1. Hf₂FeN₂ (space group #139): PBEsol magnetic moment 0.04 μB per atom
2. LaPdAl₁₁ (space group #2), neutral aluminum vacancy defect (next to 9 Al, 2 La and 1 Pd), 26-atom cell: HSE06 density of states within about 0.4 eV of the Fermi level 0.367 states/eV per atom
3. K₃Au₃As₂ (space group #166), lead dopant on a gold site, 1 in 12: TM (remark: doubtful) net spin moment of the cell 0.333 μB, largest spin moment on one atom 0.072 μB
4. NaAg₂Cl₃ (space group #139), (1 0 0) face, 7.8 Å film: r²SCAN surface energy 0.37 J/m²
5. Ti₆IrCu (space group #200): r²SCAN density of states within about 0.4 eV of the Fermi level 1.254 states/eV per atom
6. MgRhCuSn (space group F-43m): r²SCAN volume 15.7 Å³ per atom
7. Ag₃Bi₃ZrS₈ (space group #166): PBEsol (remark: doubtful) electron effective mass 0.26 electron masses
8. TaNbMo2C2 (space group P3m1), W substituting for Ta, 1 in 4: TM (remark: doubtful: it includes the strain energy of another functional's geometry) substitution energy 1.04 eV
9. NbTaMo₇ (space group #42): r²SCAN density 10.84 g/cm³, mean distance to the nearest neighbour 2.711 Å, lattice constant a 3.179 Å, lattice constant b 13.47 Å, lattice constant c 13.53 Å, mean distance from Mo to its 8 nearest neighbours 2.749 Å
10. Na₂SrCoO₄ (space group #82): r²SCAN (remark: doubtful) hole mass (harmonic mean over directions) 3.278 m_e
11. Pd5In2Ge (space group Pbam), (100) surface, 11.2 Å film: rev-vdW-DF2 work function 4.57 eV
12. Ag₂BiSbF₈ (space group #139): PBEsol shear modulus (Hill average) 23.51 GPa, Young's modulus (Hill average) 64.38 GPa, highest zone-centre vibration of the computed cell 408.4 cm⁻¹, Poisson's ratio (Hill average) 0.369, longitudinal speed of sound in a polycrystal 4.153 km/s, transverse speed of sound in a polycrystal 1.893 km/s
13. Ta₈Ni (space group #139): EAM (force field) shear modulus (Hill average) 54.60 GPa, Young's modulus (Hill average) 147.9 GPa, elastic constant C11 198.4 GPa, elastic constant C12 151.6 GPa, elastic constant C13 149.5 GPa, elastic constant C33 235.2 GPa
14. Sc₂IrCrO₈ (space group #65): PBEsol+SOC density of states within about 0.4 eV of the Fermi level 0.457 states/eV per atom, largest spin moment on one atom 1.354 μB, largest orbital moment on one atom, in size 0.083 μB
15. Y2Sc6O (space group Fm-3m), F substituting for O, 1 in 4: r²SCAN lattice constant a 9.481 Å, mean distance from the doped site to its 6 nearest neighbours 2.375 Å, change in volume per atom 0.097 %
16. ordered Mg₀.₂Cd₀.₈Se (space group #82): r²SCAN hole mass (harmonic mean over directions) 0.315 m_e
17. Na₂CdSTe (space group #156), (112̄0) face, 6.8 Å film: MS-PBEl electron affinity 2.76 eV
18. HfNb₂Zr₃GeSi₂ (space group #38): r²SCAN density of states within about 0.4 eV of the Fermi level 0.454 states/eV per atom
19. CaYPt₂ (space group #123), neutral calcium-on-yttrium antisite, 32-atom cell, from the pure elements: PET-MAD-S 1.6 (machine-learned potential) formation energy 0.78 eV
20. Cs4RhO4 (space group C2/m): r2SCAN+D3(BJ)-ATM magnetic moment 0.33 μB per atom
21. In₅Te₂Se₂S (space group #160), (112̄0) face, 8.3 Å film: PBEsol density of states within about 0.2 eV of the Fermi level 0.263 states/eV per atom
22. TiPt3S3Te3Se2 (space group Cm): r2SCAN+D3(BJ) density 7.903 g/cm³, mean distance to the nearest neighbour 2.481 Å, lattice constant a 23.32 Å, lattice constant b 3.705 Å, lattice constant c 6.274 Å, β of the conventional cell 100.2 °
23. Sr₂OsH₆ (space group #225), (1 1 0) face, 5.3 Å film: r2SCAN+SOC surface energy 0.75 J/m²
24. CuC₄N₂H₄Cl₂, zinc dopant on a copper site in a sheet, 1 in 4: r²SCAN electron affinity 4.72 eV